Calculated properties

CCSD(T)-corrected RPA+rSE//r2SCAN+rVV10 predicts that RuCp2 adsorbed on amorphous Si3N4 with 4.3 NH2 and 4.3 NH per nm² (coverage 0.86 per nm², intact) (remark: not checked against measurements; the cluster correction is less sure than usual; one small patch, and a learned potential made the glass; the surface is metastable, as it has a lower form) has an adsorption energy (negative if bound) of -0.67 eV.
RPBE//r2SCAN+rVV10 predicts that the reaction InCp → In* + C5H5* (InCp = (cyclopentadienyl)indium) on bare TiN(100) (1.16 nm² cell) (remark: not checked against measurements) has a reaction energy (from the separated reactants to the adsorbed products) of 0.52 eV.
PBEsol ΔSCF on r2SCAN geometries gives substitutional B on the As site (B_As) in GaAs (gallium arsenide) (charge -2, atom: Ga with 1 B at 2.08 Å and 3 As at 2.53 Å, 2.1 Å from the defect) (remark: such values missed their lab check, which had only other elements; one k-point can split like atoms by about 0.3 eV) a core-level Ga 2p binding-energy shift (relative to the perfect crystal) of -0.90 eV.
HSE06 on r2SCAN+rVV10 geometries gives polar orthorhombic (Pca21) Hf0.5Zr0.5O2 with Ge on 3.12% of the cation sites (zero stress, single Zr16Hf15GeO64 SQS cell, homogeneous polarization switching with polar and spacer layers interchanged) (remark: not checked against measurements; may be too low, as this method's own top may lie elsewhere; another path to the same state is lower) a switching barrier of 32.1 meV per formula unit.